DFT results

r2SCAN on HSE06 geometries run on wurtzite AlN (P63mc), O on N's site next to a vacancy of Al, charge +1, spin 3/2, about Cs symmetry, nucleus: N with 4 Al at 1.89 Å, 2.87 Å from the atom with the most spin, mean of 2 alike (remark: a state with opposed spins is lower; the ground state is unsure) finished: quadrupole coupling eQVzz/h of ¹⁴N = 0.20 MHz, net spin on the atom (in its Voronoi cell) = 0.050 electrons
r2SCAN on HSE06 geometries run on gallium nitride (GaN), As_Ga, charge +1, spin 1/2, about C3v symmetry, nucleus: N with 1 As at 1.91 Å and 3 Ga at 1.99 to 2.01 Å, 3.36 Å from the atom with the most spin, mean of 3 alike (remark: this charge is never the stable one) finished: quadrupole coupling eQVzz/h of ¹⁴N = 1.88 MHz, net spin on the atom (in its Voronoi cell) = 0.107 electrons
PBEsol on HSE06 geometries run on β-silicon nitride (P63/m), O_i–O_i pair, charge -1, spin 1/2, about C1 symmetry, nucleus: N with 1 N at 1.36 Å and 2 Si at 1.73 to 1.75 Å, 1.36 Å from the atom with the most spin (remark: the sign means little, as η is near 1) finished: quadrupole coupling eQVzz/h of ¹⁴N = -4.23 MHz
r2SCAN on HSE06 geometries run on sinoite (disilicon dinitride oxide), Fe_Si, charge -1, spin 5/2, about C1 symmetry, nucleus: N with 2 Si at 1.67 to 1.68 Å and 1 Fe at 1.89 Å, 1.89 Å from the atom with the most spin (remark: the sign means little, as η is near 1) finished: quadrupole coupling eQVzz/h of ¹⁴N = -1.01 MHz